Zr₅FeSb₃ [#193] by r2SCAN meta-GGA => nearest neighbours (Zr–Fe) 2.69 Å, nearest neighbours (Zr–Zr) 2.90 Å, nearest neighbours (Zr–Sb) 2.95 Å
AuSb2Xe2F12 [P-1] by r²SCAN+rVV10 => nearest neighbours (Sb–F) 1.87 Å, nearest neighbours (Au–F) 2.15 Å, nearest neighbours (Au–Xe) 2.73 Å